DFT results

1. Au2NiSn (space group P4/nmm): HSE12 (remark: doubtful: it relaxed to a cell whose proportions differ from the given one's by over 8%) V/N 16 Å^3/atom
2. LaTaN2O (space group Fmmm): r2SCAN first-shell O bond distance (max.) 2.039 angstrom
3. NbAu3 (space group Pmmn): AM05 calculated E_gap 0.0 eV
4. Sr3MoO6 (space group P21/c), +2% biaxial strain in the (100) plane: CHGNet 0.3.0 (machine-learned potential) strain energy 4.729 meV atom⁻¹, mean biaxial stress (tension positive) 2.641 GPa
5. GePbC (space group I-4m2): PBEsol density of states within about 0.2 eV of the Fermi energy 0.536 states/eV per atom
6. In5AsSb4 (space group R3m): r2SCAN density of states within about 0.2 eV of the Fermi energy 0.035 states/eV per atom
7. CdHgZnTe3 (space group I4mm), at 1 GPa: BEEF-vdW density of states within about 0.2 eV of the Fermi energy 0.541 states/eV per atom
8. FeCo2Ga3 (space group P4/mmm): SevenNet-0 (machine-learned potential) lowest Γ-point phonon frequency excluding acoustic modes (imaginary reported as negative) 105.3 cm^-1
9. In3PAs2 (space group P4/mmm): PBEsol (remark: doubtful: the cell's symmetry or starting geometry may have kept it from a lower structure) ΔEf 0.2 eV per atom
10. SrCuMnGe2 (space group F222), F222 order: r2SCAN (remark: not the ground state; doubtful) ΔEf -0.4 eV per atom
11. CoCu3C6N6 (space group P-31m): PBEsol ΔEf 0.3 eV per atom
12. Pb2RuBiO6 (space group Fm-3m), on the lattice of Ba2RuBiO6: HSE06 calculated E_gap 1.0 eV